crystal & symmetry & system & functional & remark & result \\
\hline
Pt3PdGe2 & Pmc2_1 & - & optB88-vdW & doubtful: it includes the strain energy of another functional's geometry & E_form -0.3 eV atom⁻¹ \\
Ru5VTa2 & Pbam & Ti_V, on 1 of 4 sublattice sites & DFT (PBEsol) & - & energy of substitution -0.6 eV \\
Na2K2OBr2 & I4/mmm & - & DFT (PBEsol) & - & crystallographic density Dx 2.568 g cm⁻³; mean nearest-neighbour distance 2.490 Å; a 5.187 Å; cell length c 14.42 Å; average distance between each K atom and its closest neighbour 2.593 Å; average distance between each Na atom and its closest neighbour 2.207 Å \\
ZnSr2O3 & Immm & - & hybrid DFT (HSE06) & - & a 3.480 Å; lattice parameter b 3.975 Å; cell length c 12.96 Å \\
IrZr3 & Pm-3n & - & DFT (r2SCAN) & - & electronic DOS in a window of about ±0.4 eV centered on the Fermi energy 1.149 states/eV per atom \\
MnV5Si2 & P-4m2 & neutral vanadium antisite on the Mn site, 32-atom supercell & r2SCAN-L & - & electronic DOS in a window of about ±0.4 eV centered on the Fermi energy 1.001 states/eV per atom \\
Zr2TiAl & Fm-3m & (110) surface, 4.8 Å film & DFT (r2SCAN) & - & surface energy γ 1.7 J/m² \\
CuAg2Mg4 & R-3m & Sn_Mg (11-fold site), on 1 of 16 sublattice sites & DFT (LDA) & doubtful: it includes the strain energy of another functional's geometry & energy of substitution -0.1 eV \\
Ag5Pt4 & I4/mmm & neutral Pt_Ag (next to 6 Ag and 6 Pt), 27-atom supercell & optB88-vdW & - & electronic DOS in a window of about ±0.4 eV centered on the Fermi energy 0.762 states/eV per atom \\
Y4AsP2 & P2_1/m & neutral As_P, 28-atom cell, chemical potentials of the pure elements & DFT (r2SCAN) & - & energy of formation 0.2 eV \\
Zn3Ag3Mg & P6_3/m & - & PET-MAD-S 1.6 (machine-learned potential) & - & elastic stiffness constant C44 28.07 GPa; isotropic Poisson ratio (VRH) 0.350; polycrystalline longitudinal elastic wave velocity vl 3.867 km/s; transverse elastic wave velocity in the polycrystal 1.856 km/s; Debye temperature from elastic constants 246.8 K \\
TiV2Se6 & C2/m & sheet, 2 layers & rVV10 & - & energy of cleavage 0.4 J/m² \\